Q: What does r2SCAN+rVV10 give for the LaSeCl (001) surface in Pnma (Cl termination above La)?
A: The specific surface energy is 0.78 J/m^2.

Task: estimate the r2SCAN+U result for the NiPdF₆ (0001) surface in R-3 (a half layer of Ni termination above 3 F).
Answer: specific surface energy 0.74 J/m^2

Task: estimate the DFT (r2SCAN) result for the monoclinic double perovskite Sr₂YNbO₆ (010) surface (O termination above O and SrO).
Answer: specific surface energy 1.21 J/m^2

Task: estimate the DFT (r2SCAN) result for the Ta₅NbC₆ (001) surface in C2/m (a half layer of Ta₂Nb termination above 3 C).
Answer: specific surface energy 3.63 J/m^2

Task: estimate the DFT (r2SCAN) result for the (001) surface of Ca4Pd4Si3 in C2/c (ending in Pd over Si).
Answer: specific surface energy 1.00 J/m^2

Task: estimate the DFT (r2SCAN) result for the Ca₅Pd₂Au (001) surface in I4/mcm (a half layer of Au termination above 2 Ca).
Answer: specific surface energy 0.58 J/m^2

Task: estimate the DFT (r2SCAN) result for the L12 TiCo₃ (111) surface (TiCo₃ termination above TiCo₃).
Answer: specific surface energy 2.42 J/m^2

Task: estimate the DFT (r2SCAN) result for the (10-10) surface of Hf3ZrN4 in P63/mmc (ending in Zr (out of Hf2ZrN2) over 2 N (out of Hf2N4), 2 Hf (out of Hf2ZrN2), ZrN2 (out of Hf2ZrN2), Hf2N2 (out of Hf2N4), Hf2N2 (out of Hf2ZrN2) and Hf2ZrN2).
Answer: specific surface energy 2.06 J/m^2

Task: estimate the r2SCAN+rVV10 result for the Th3P4-type La₃Te₄ (110) surface (a half layer of Te termination above La).
Answer: specific surface energy 0.79 J/m^2

Q: What does DFT (r2SCAN) give for the HoSe₂ (100) surface in P4/nmm (a half layer of HoSe₂ termination above HoSe₂)?
A: The specific surface energy is 0.60 J/m^2.

Task: estimate the DFT (r2SCAN) result for the Eu₂GeB₂O₈ (100) surface in Pbcn (O termination above B).
Answer: specific surface energy 1.05 J/m^2

Task: estimate the DFT (r2SCAN) result for the Nb₃Au₂ (103) surface in I4/mmm (a half layer of Nb termination above Nb and Au).
Answer: specific surface energy 2.08 J/m^2

Q: What does DFT (r2SCAN) give for the YTa₂N₄ (100) surface in Cmcm (YTa₂N₄ termination above YTa₂N₄)?
A: The specific surface energy is 2.22 J/m^2.

Task: estimate the r2SCAN+rVV10 result for the C₁₄H₈N₂O₆U (01-2) surface in P-1 (O termination above H).
Answer: specific surface energy 0.12 J/m^2

Q: What does DFT (r2SCAN) give for the Ba₃Ga₂ZrO₈ (01-12) surface in P-3m1 (O (out of BaO₂) termination above BaO and Ga)?
A: The specific surface energy is 0.94 J/m^2.

Q: What does DFT (r2SCAN) give for the (100) surface of Sc3Ru2Sn in P4/mmm (ending in half a plane of Sc over Ru2Sn)?
A: The specific surface energy is 1.64 J/m^2.

Task: estimate the DFT (r2SCAN) result for the LaCrOS₂ (100) surface in Pnma (S termination above Cr).
Answer: specific surface energy 0.87 J/m^2

Q: What does DFT (r2SCAN) give for the NdAg₂Ge₂ (001) surface in I4/mmm (a half layer of Ag termination above Ge)?
A: The specific surface energy is 1.00 J/m^2.

Q: What does r2SCAN+rVV10 give for the HfS₃ (130) surface in Cmcm (S termination above S and HfS)?
A: The specific surface energy is 0.37 J/m^2.

Task: estimate the DFT (r2SCAN) result for the Li₃SbS₃ (100) surface in Pna2₁ (S termination above Li).
Answer: specific surface energy 0.28 J/m^2

Q: What does DFT (r2SCAN) give for the anti-CdI2-type Ti₂O (01-11) surface (Ti termination above O)?
A: The specific surface energy is 1.82 J/m^2.

Q: What does r2SCAN+rVV10 give for the Cd₂ZnSe₂S (110) surface in Cmc2₁ (ZnS termination above CdSe)?
A: The specific surface energy is 0.51 J/m^2.